crystal & symmetry & functional & heat of formation [eV per atom] \\
\hline
VIrGa & I4mm & DFT (PBEsol) & -0.42 \\